Calculated properties

W3MoS3Se5 [P3m1] | HSE06@PBE | calculated minimum direct band gap 1.419 eV
hexagonal gallium(III) nitride [P-6m2] | MACE-MPA-0 (machine-learned potential) | total energy per atom referenced to the wurtzite (B4) structure 815.8 meV atom⁻¹
tetragonal TaTiCN [P4/mmm], strained +3.6% in shear between [001] and [100] | PBE | DOS within ~0.2 eV of EF 0.352 states/eV per atom | Fermi-surface average of vF 7.811 10⁵ m/s | E(ε) − E(0) 6.702 meV atom⁻¹ | shear stress component 5.754 GPa
rhombohedral AgLi5AlSn [R3m] | PET-OMAD-S (machine-learned potential) | atomic volume 16.6 Å^3/atom
tetragonal WO3 [P4/ncc], +2.4% biaxial strain in the (001) plane | PBEsol | E(ε) − E(0) 7.028 meV atom⁻¹ | average in-plane normal stress (+ tensile, − compressive) 5.265 GPa
rhombohedral ordered NaTa0.5Nb0.5O3 [R3] | SevenNet-0 (machine-learned potential) | frequency of the lowest Γ-point optical mode (negative values denote imaginary frequencies) 72.71 cm⁻¹
monoclinic ordered Zr0.5Ti0.5SSe [Pm], +2.4% (100) biaxial strain | PBE+D3(BJ) | atomic volume 21.9 Å^3/atom
tetragonal HfTiAg [I4mm], +0.5% (100) biaxial strain | PBEsol | DOS within ~0.2 eV of EF 0.514 states/eV per atom | Fermi-surface average of vF 3.986 10⁵ m/s | E(ε) − E(0) 0.477 meV atom⁻¹ | average in-plane normal stress (+ tensile, − compressive) 1.003 GPa